Calculated properties

Q: What does HSE06 + transition-state theory with a kT/h prefactor give for an O vacancy near the interface of amorphous Al2O3 on amorphous In3GaZn2O8 (2.2 Å into the amorphous Al2O3 from interface 1, total charge +1, reaction: H in the O vacancy → the vacancy + H on a nearby anion) (remark: one path at one site in one model; an end point may not be fully relaxed; more than one step, with one saddle converged; the products have a lower arrangement; not checked against measurements)?
A: The log10 of the backward rate constant in s⁻¹, including ZPE correction, at 125 °C is -16.6 and the log10 of the backward rate constant in s⁻¹, including ZPE correction, at 400 °C is -4.3.

Task: estimate the r2SCAN result for the (B_Si–N_C) defect complex in zinc-blende silicon carbide (minimum-energy configuration at every charge state) (remark: not checked against measurements).
Answer: V_rel (q = 0) -7.0 Å3, rate of change of formation energy with (001) in-plane biaxial tensile strain at charge 0 135 meV/%, lowest slope of formation energy vs. tensile strain among defect orientations, uniaxial stress along [110], charge 0 24 meV/% and rate of change of the formation energy with uniaxial-stress tensile strain along [110], q = 0, highest value over orientations 119 meV/%

Q: What does B3LYP-D4/C-PCM give for the second intermediate in the aqueous oxidation of the Ge-Si bond of Ge(GeH3)(SiH3)(OH)-SiH3 (a cluster model of SiGe) by HO2⁻ (3 further explicit waters, etchant at 1 mol/L, multistep oxidation; at this point: with the bond broken and nothing in its place)?
A: The Ge–Si distance to the leaving group is 4.378 Å.

Q: What does PBEsol on HSE06 geometries give for the (Ga_Si–V_Si) defect complex in diamond cubic silicon in Fd3̄m, #227 (charge -1, spin 1, about C3v symmetry, nucleus: Ga with 3 Si at 2.39 Å, part of the defect, 3.73 Å from the atom with the most spin) (remark: the isotropic part lacks core polarization)?
A: The gallium-69 contact hyperfine constant is -8.12 MHz and the anisotropic part (A∥ − a_iso)/2 of the ⁶⁹Ga hyperfine interaction is -2.48 MHz.